DFT-r2SCAN gives the (110) face of Ni₂Cu₂H₃ [Cmmm] (spin polarisation off) a surface formation energy of 0.91 J/m2.
r2SCAN+rVV10 predicts that the (111) face of CsW₂(NO₂)F₁₄ [Pa-3] (remark: perhaps lowered by a distortion) has a surface formation energy of 0.17 J/m2.
DFT-r2SCAN gives the (10-14) face of ordered PbSe₀.₅S₀.₅ [R-3m] a surface formation energy of 0.24 J/m2.
DFT-r2SCAN gives the (100) face of TiSi₃₉C₄₀ [Pm] (remark: may be polar) a surface formation energy of 3.10 J/m2.
r2SCAN+rVV10 predicts that the (14-1) face of (NO)F·4HF [Cc] has a surface formation energy of 0.20 J/m2.
r2SCAN+rVV10 predicts that the (21-30) face of wurtzite gallium antimonide [P6₃mc] has a surface formation energy of 0.62 J/m2.
r2SCAN+rVV10 predicts that the (110) surface of Ag2SiS3 [Imm2] has a surface formation energy of 0.43 J/m2.
DFT-r2SCAN predicts that the (100) surface of Li3Mg2In3 [P-4m2] has a surface formation energy of 0.48 J/m2.
DFT-r2SCAN predicts that the (110) face of Zn₃WN₄ [P-43m] has a surface formation energy of 1.74 J/m2.
DFT-r2SCAN predicts that the (10-11) face of BaGeTeO₆ [P312] (remark: may be polar) has a surface formation energy of 0.90 J/m2.
DFT-r2SCAN gives the (10-17) surface of CaScTaNbO3N3 [R3] (remark: may be polar) a surface formation energy of 1.61 J/m2.
r2SCAN+rVV10 predicts that the (10-11) face of Ge₃Ir₂S₃ [R-3] (remark: may be polar) has a surface formation energy of 1.40 J/m2.
DFT-r2SCAN gives the (001) face of KAgZn₂As₂Se₆ [I222] (remark: may be polar) a surface formation energy of 0.41 J/m2.
DFT-r2SCAN predicts that the (11-21) surface of Sc3Pt2AuSnSb2 [P3m1] (remark: may be polar) has a surface formation energy of 1.42 J/m2.
r2SCAN+rVV10 gives the (0001) face of Bi₆CdTe₄ [P3m1] a surface formation energy of 0.19 J/m2.
r2SCAN+rVV10 gives the (001) surface of Mg8GeSb [P4mm] a surface formation energy of 0.85 J/m2.